Simulation summary

crystal  system  theory  remark  result
the reaction CH3C(CH3)N* + O* → CH3C(CH2)N* + OH* on Mo(110)  -  RPBE//rev-vdW-DF2  not checked against measurements  energy change of the surface reaction, each species adsorbed on its own 0.62 eV
wurtzite ZnO with Mg on 50% of the cation sites  (0001) film at 0% biaxial strain, one quasi-random Zn24Mg24O48 cell, lowest unconstrained path found for polarization reversal in 48 formula units  r2SCAN  not checked against measurements  activation barrier for ferroelectric switching 54.0 meV per formula unit